Calculated properties

Task: estimate the r²SCAN result for ZnGeN2 (I-42d).
Answer: calculated VBM–CBM gap 2.04 eV
In the lab, ZnGeN2 (Pna21) shows a band gap of 3.2 eV.

Q: What does a fit to the RPA's screening (on r²SCAN's bands) give for Fr3InCl6 (R-3c)?
A: The screening parameter μ is 1.21 Å⁻¹.

Q: What does r²SCAN+rVV10 give for Mn3Rh4Sb3 (P-3m1)?
A: The maximum local moment m_max is 4.01 μ_B, the magnetic polarization J is 0.86 T, the modulus of the electron spin polarization P(E_F) is 51 % and the energetic preference for ferromagnetism over the lowest-lying alternative ordering is 40 meV per magnetic atom.

Task: estimate the r²SCAN result for NaCu4GaO4 (I4_1/a).
Answer: cell volume per atom 16.8 Å^3/atom

Task: estimate the HSE06 result for KNaCaSn (F-43m).
Answer: calculated direct band gap 1.48 eV

Q: What does r²SCAN give for V4SiB4 (Immm)?
A: The B_0 is 261 GPa.

Task: estimate the LAK result for KMgAlP2 (Cmme).
Answer: net spin moment 0.00 μB per atom

Q: What does r²SCAN+rVV10 give for AlGeSe (R-3m)?
A: The net spin moment is 0.00 μB per atom.

Q: What does PBE give for NaI4Br5 (I-4)?
A: The net spin moment is 0.00 μB per atom.

Task: estimate the r²SCAN+U+rVV10 result for KMoCl3 (C2/m).
Answer: cell volume per atom 27.2 Å^3/atom

Q: What does r²SCAN+rVV10 give for Sr2Cu3O5 (Cmmm)?
A: The E_f is -1.72 eV/atom.

Task: estimate the r²SCAN result for KLi2AlF6 (R-3).
Answer: net spin moment 0.00 μB per atom